| compound | symmetry | system | method | closest O-Ru contact [angstrom] |
|---|---|---|---|---|
| Ru (ruthenium metal) | P6_3/mmc | substitutional-interstitial Ti-O pair (Ti on the Ru site), 96-site supercell, 2.74 Å apart, sharing 3 host neighbours, O beside 4 Ru | r²SCAN | 1.89 |